Simulation summary

compound, symmetry, method, remark, result
cubic LiCo3Ga4, "Im-3m, #229", DFT (r2SCAN), -, formation enthalpy -0.2 eV per atom
face-centered cubic Al (100) deposited on chalcopyrite CaGeN2 (001), -, r2SCAN+rVV10, this method failed a lab check: work of separation, work of separation (WoS) 2.26 J m⁻²
cubic YPt3 (110) deposited on tetragonal NbP (101), -, r2SCAN+rVV10, -, work of separation (WoS) 3.97 J m⁻²; shortest interatomic distance across the interface 2.20 Å; work function of YPt3 minus that of NbP 0.374 eV
Ni on InAlP2 (110), -, r2SCAN with HSE06 band edges, this method failed a lab check: a barrier's change between two contacts on one III–V crystal; this method failed a lab check: a barrier's change between two nitrides or other such compounds on Si or Ge, n-type SBH 1.04 eV; p-type SBH 1.19 eV
Fdd2 Sr3P4(010) on P-3m1 CaMg2N2(0001), -, r2SCAN+rVV10 with HSE06 band edges, -, Ev(Sr3P4) - Ev(CaMg2N2) -0.150 eV; Ec(Sr3P4) - Ec(CaMg2N2) -1.96 eV
cubic CdS (111)A/trigonal MgI2 (0001) stack, -, r2SCAN+rVV10 with HSE06 band edges, -, Ev(CdS) - Ev(MgI2) 1.31 eV; Ec(CdS) - Ec(MgI2) -0.716 eV
Ca6N3ClF2, P-3m1, DFT (r2SCAN), -, crystal density 2.99 g/cc; E_compound − E_competing phases 6 meV atom⁻¹; cohesive energy per atom 4.61 eV per atom
B2 PrHg (100) deposited on monoclinic Cu6Sn5 (001), -, r2SCAN+rVV10, -, work of separation (WoS) 2.53 J m⁻²; shortest interatomic distance across the interface 2.58 Å; work function of PrHg minus that of Cu6Sn5 -1.43 eV
rhombohedral PdCoO2 (01-12) deposited on hexagonal Ru2B3 (10-10), -, r2SCAN+rVV10, -, work of separation (WoS) 3.10 J m⁻²; shortest interatomic distance across the interface 1.44 Å; work function of PdCoO2 minus that of Ru2B3 -0.0978 eV
tetragonal LaCuOS (102)/cubic InP (110) stack, -, r2SCAN+rVV10 with HSE06 band edges, -, Ev(LaCuOS) - Ev(InP) -0.0488 eV; Ec(LaCuOS) - Ec(InP) 1.43 eV
face-centered cubic Au (111) deposited on γ-KNO3 (11-20), -, r2SCAN+rVV10, -, shortest interatomic distance across the interface 2.75 Å; interface dipole potential 0.598 eV
P63mc AlN(10-10) on Pm-3m CsAu(100), -, r2SCAN+rVV10, -, work of separation (WoS) 1.12 J m⁻²; shortest interatomic distance across the interface 2.55 Å; interface dipole potential 0.433 eV